Calculated properties

Crystal & Symmetry & Case & Functional & Remark & Result \\
\hline
HfZr2Ni4Ge2Si2 & Immm, No. 71 & - & PET-OMat-S (machine-learned potential) & - & transverse speed of sound in a polycrystal 3.281 km/s; elastic Debye temperature 443.6 K \\
RuCo & R-3m & Ag substituting for Ru (next to 6 Co and 6 Ru), 25% Ag & DFT-PBEsol & - & density of states within about 0.4 eV of the Fermi level 1.226 states/eV per atom; spin polarisation near the Fermi level -23.82 %; net spin moment of the cell 5.519 μB; largest spin moment on one atom 1.741 μB \\
Ni3Au2In2(0001) slab & R-3m, No. 166 & 13.3 Å film & DFT-PBEsol & - & density of states within about 0.2 eV of the Fermi level 0.542 states/eV per atom \\
ordered Sc0.75In0.25N(010) slab & Pmmn, No. 59 & 11.3 Å film & DFT (LDA) & doubtful: it includes the strain energy of another functional's geometry & surface energy 1.44 J/m² \\
In4NAs2Sb & R3m & neutral Sb-on-In antisite (next to 1 As and 3 N), 32-atom cell & DFT-r2SCAN & - & density of states within about 0.4 eV of the Fermi level 0.140 states/eV per atom \\
BaTeI(010) slab & Immm, No. 71 & 13.0 Å film & SevenNet-0 (machine-learned potential) & - & surface energy 0.08 J/m² \\
beta1-trinickel silicide & - & substitutional Pd on the Ni site, 1 in 24 & DFT-r2SCAN & - & density of states within about 0.4 eV of the Fermi level 0.596 states/eV per atom \\
AgRa2ReS5O & I4mm, No. 107 & - & DFT-r2SCAN & - & computed band gap 0.00 eV \\
terbium hexaboride & Pm-3m, No. 221 & - & DFT-PBEsol & - & spin polarisation near the Fermi level -93.79 %; largest spin moment on one atom 5.651 μB \\
Ba5Ca & P-62m, No. 189 & - & DFT-PBEsol & - & density of states within about 0.2 eV of the Fermi level 1.466 states/eV per atom \\
In7GaSe8 & Cm & sheet, 1 layer & N12 & - & hole mass (harmonic mean over directions) 3.975 m_e \\
GeSi6C & Amm2, No. 38 & substitutional P on the Si site (next to 1 C), 1 in 24 & GFN1-xTB (tight binding) & - & density of states within about 0.4 eV of the Fermi level 0.150 states/eV per atom \\